Compound & Symmetry & Theory & Young's modulus E [GPa] \\
\hline
PtAlSi & F-43m & DFT-r2SCAN & 121 \\
Ba20OTe19 & P-1 & r2SCAN+rVV10 & 44 \\
ordered TlMg6Cd2In0.5Al0.5Se9 & Pm & DFT-r2SCAN & 44 \\
AgCu9Be5Si5Te20 & I-4 & r2SCAN+rVV10 & 79 \\
K18Ni10Sn11O40 & P1 & r2SCAN+U & 137 \\
Mg2Ni2Ta2O9 & Pbcn & r2SCAN+U & 213 \\
Sc3Ti4WN8 & R-3m & DFT-r2SCAN & 449 \\
ilmenite-type CuVO3 & R-3 & r2SCAN+U & 103 \\
Mg31Zn8RuO40 & P4/mmm & DFT-r2SCAN & 292 \\
Mg6Zn5In2Sb2O18F2 & I-4 & DFT-r2SCAN & 170 \\
W2Be & I4/mcm & DFT-r2SCAN & 426 \\
ScIn7O12 & C2/c & DFT-r2SCAN & 174 \\
TiV2MoO10 & P21 & r2SCAN+U & 87 \\
GdFe15InSi15O48 & P1 & r2SCAN+U & 115 \\
Sr3LaAlNb4SiO14 & P21 & DFT-r2SCAN & 131 \\
Ta6Ga2Ge9As & C2 & DFT-r2SCAN & 282 \\
CsCu3Co4Ge2O12 & C2/m & r2SCAN+U & 107 \\
GeSi14C15 & Cm & r2SCAN+rVV10 & 462 \\